First-principles data

Al₂CuSe₃Br (#8)
functional: DFT-LDA
remark: doubtful
reciprocal of the direction-averaged inverse hole effective mass: 0.803 m_0

Bi₃SbS₄Br₄ (#1)
functional: rVV10
reciprocal of the direction-averaged inverse hole effective mass: 0.850 m_0
polycrystalline shear modulus in the Voigt-Reuss-Hill approximation: 11.56 GPa
Hill-averaged Young's modulus: 30.14 GPa
max. Γ phonon freq. (computed cell): 291.1 cm-1
excess enthalpy over a mechanical mixture of C2/m SbSBr and C2/m BiSBr: -3.641 meV atom⁻¹
Hill-averaged Poisson ratio: 0.304

Rb3Tl2InO6 (C2/m)
functional: GGA-PBEsol
remark: doubtful
reciprocal of the direction-averaged inverse hole effective mass: 1.570 m_0

Cd₂Ge₂P₃Sb (#5)
functional: DFT-LDA
reciprocal of the direction-averaged inverse hole effective mass: 0.087 m_0

Be₂Ge₂P₃Bi (#5)
functional: mBEEF
reciprocal of the direction-averaged inverse hole effective mass: 0.209 m_0

ZnYGaSe2STe (P1)
functional: GGA-PBEsol
reciprocal of the direction-averaged inverse hole effective mass: 0.424 m_0
polycrystalline shear modulus in the Voigt-Reuss-Hill approximation: 19.68 GPa
Hill-averaged Young's modulus: 50.40 GPa
Hill-averaged Poisson ratio: 0.281
speed of sound (longitudinal, polycrystalline): 3.614 km/s

TiBaN₂ (#122)
functional: r2SCAN meta-GGA
reciprocal of the direction-averaged inverse hole effective mass: 0.691 m_0

Sn₂ZrS₃Se₃ (#156)
functional: DFT-LDA
reciprocal of the direction-averaged inverse hole effective mass: 0.557 m_0